Rb5YO4 in Pmmn | DFT-HSE06 | calculated min. direct gap: 3.11 eV | calculated Eg (with SOC): 3.11 eV